Calculated properties

| Crystal | Space group | System | Functional | Remark | Result | measured |
|---|---|---|---|---|---|---|
| O5 Ti1 W1 | Pmn2_1 | - | LDA | - | crystal density 5.782 g/cm3; mean nearest-neighbor separation 1.814 Å; length of lattice vector a 3.772 Å; length of lattice vector b 3.808 Å; lattice parameter c 12.46 Å; average nearest-neighbor distance at the 5-coordinate Ti site 1.936 Å | - |
| Ge1 Sb2 Se4 | - | atomically thin sheet | r²SCAN+rVV10 | doubtful | electron affinity (EA) 4.7 eV | - |
| Bi2 O2 Se1 | I4/mmm | +0.8% biaxial strain parallel to (110) | SevenNet-0 (machine-learned potential) | - | strain energy per atom 1.065 meV atom⁻¹; average of the two in-plane principal stresses (tension taken as positive) 1.105 GPa | - |
| C4 Si2 Ta1 W1 | P3m1 | -2.4% biaxial strain parallel to (0001) | PET-OMat-S (machine-learned potential) | - | mean atomic volume 12 Å3/atom | - |
| GaAl2PAs2 | P3m1 | - | PET-MAD-S 1.6 (machine-learned potential) | - | mean atomic volume 22 Å3/atom | - |
| Ba1 F7 H1 Sr3 | Amm2 | - | SevenNet-0 (machine-learned potential) | without LO-TO splitting | maximum zone-center phonon frequency (no LO-TO splitting) 817 1/cm | - |
| S5 Se1 Zn6 | P3m1 | -2% biaxial strain parallel to (0001) | HSE06@PBE | - | calculated minimum direct band gap 2.690 eV | - |
| InHF2 | P4/mmm | -1.5% biaxial strain in the (001) plane | HSE06@PBE | - | calculated minimum direct band gap 3.868 eV | - |
| Cd2 Co9 Er1 | R-3m | - | GGA-PBE | - | length of lattice vector a 4.913 Å; lattice parameter c 23.64 Å | - |
| Cd5 S2 Se3 | C2/m | - | r²SCAN | - | shortest bond length from S to its first coordination sphere 2.721 Å; longest S bond length in the first coordination shell 2.808 Å | - |
| ThCr2Si2-type BaPd2As2 | - | - | GGA-PBE | - | electronic DOS in a window of about ±0.2 eV centered on the Fermi energy 0.463 states/eV per atom | - |
| Ba2 O9 Sr1 Ti3 | Amm2 | -1.2% biaxial strain parallel to (001) | GGA-PBEsol | - | calculated minimum direct band gap 2.270 eV | - |
| Al1 Ga1 Ni2 | P4/mmm | +1% biaxial strain parallel to (110) | GGA-PBE | - | length of lattice vector a 4.086 Å; lattice parameter c 2.956 Å; crystal density 7.206 g/cm3; mean nearest-neighbor separation 2.522 Å; shortest bond length from Ga to its first coordination sphere 2.522 Å; longest Ga bond length in the first coordination shell 2.522 Å | - |
| C1 Cr1 N2 W2 | Amm2 | +1% [100] uniaxial strain, lateral dimensions fixed | GGA-PBEsol | - | electronic DOS in a window of about ±0.2 eV centered on the Fermi energy 0.480 states/eV per atom; strain energy per atom 2.705 meV atom⁻¹; uniaxial stress σ (positive in tension) 9.254 GPa | - |
| breithauptite (NiSb) | P63/mmc | - | GGA-PBEsol | - | electronic DOS in a window of about ±0.2 eV centered on the Fermi energy 0.517 states/eV per atom; avg. Fermi velocity vF 6.580 10⁵ m/s; orientationally averaged unscreened plasma frequency 6.381 eV; ωp (basal plane) 6.564 eV; unscreened plasma frequency along c 5.999 eV; orientation-averaged ρλ product 9.697 10⁻¹⁶ Ω m² | - |
| Al1 La1 Pb1 | I4_1md | - | LDA | doubtful: it includes the strain energy of another functional's geometry | heat of formation -0.4 eV/atom | - |
| cubic perovskite SrFeO3 | Pm-3m | spins alternating (001) planes | GGA-PBEsol | - | mean atomic volume 11 Å3/atom | - |
| Ge1 Hf5 N8 | R-3m | - | HSE06@PBE | - | calculated Eg 1.6 eV | - |
| C1 N1 Zr2 | R-3m | +0.5% biaxial strain parallel to (0001) | RPBE | - | electronic DOS in a window of about ±0.2 eV centered on the Fermi energy 0.263 states/eV per atom; avg. Fermi velocity vF 7.932 10⁵ m/s; strain energy per atom 1.032 meV atom⁻¹; average of the two in-plane principal stresses (tension taken as positive) 2.437 GPa | - |
| Pb5 S4 Se2 Sn1 | P1 | - | LDA | doubtful: it includes the strain energy of another functional's geometry | heat of formation -0.5 eV/atom | - |
| B3 ZnO | - | - | B3LYP | - | calculated minimum direct band gap 2.433 eV | band gap = 3.27 eV (zinc blende) |
| K1 Li1 Nb2 O6 | R3m | -0.8% biaxial strain parallel to (0001) | r²SCAN | - | length of lattice vector a 5.711 Å; crystal density 3.548 g/cm3; mean nearest-neighbor separation 1.921 Å; shortest bond length from O to its first coordination sphere 1.797 Å; longest O bond length in the first coordination shell 1.821 Å; out-of-plane strain ε⊥ for the (0001) orientation 0.290 % | - |
| rutile IrO2 | - | -3% [110] uniaxial strain, lateral dimensions fixed | r²SCAN+SOC | - | electronic DOS in a window of about ±0.2 eV centered on the Fermi energy 0.432 states/eV per atom; strain energy per atom 17.16 meV atom⁻¹; uniaxial stress σ (positive in tension) -17.91 GPa | - |
| Al1 Ga1 P2 | P-4m2 | - | GGA-PBE | - | polycrystalline shear wave velocity 3.944 km/s; Debye temperature from elastic constants 473.2 K | - |
| Ge3 Mo2 Si5 Ti2 | Amm2 | - | MACE-MPA-0 (machine-learned potential) | - | Hill-averaged shear modulus GH 120.5 GPa; aggregate Young's modulus Y (VRH) 288.1 GPa; Voigt-Reuss-Hill Poisson ratio ν_VRH 0.195; aggregate compressional wave velocity VP 7.120 km/s; polycrystalline shear wave velocity 4.383 km/s; Debye temperature from elastic constants 594.0 K | - |
| K5 Li1 Se3 | P-62m | - | GGA-PBE | - | mean atomic volume 36 Å3/atom | - |
| Cr3 N1 Na1 | P-4m2 | - | PET-OMat-S (machine-learned potential) | doubtful | ω_max(Γ) of the simulation cell 585.6 1/cm | - |
| Ge1 Se4 Ti1 | Cmmm | - | LAK | - | mean atomic volume 24 Å3/atom | - |
| TiO2-II | Pbcn | - | LDA | - | calculated minimum direct band gap 2.654 eV | TiO2 (anatase, I41/amd): smallest direct gap = 3.5 eV |
| Ga3 N1 P2 | P3m1 | - | r²SCAN+rVV10 | - | mean atomic volume 17 Å3/atom | - |
| In3B2As5 | R3m | - | PET-OMat-S (machine-learned potential) | without LO-TO splitting | maximum zone-center phonon frequency (no LO-TO splitting) 624 1/cm | - |
| As1 K2 Mn2 P1 | P4mm | - | GGA-PBE | - | crystal density 2.816 g/cm3; mean nearest-neighbor separation 2.717 Å; length of lattice vector a 4.063 Å; lattice parameter c 10.50 Å; average nearest-neighbor distance at the 13-coordinate K site 3.722 Å | - |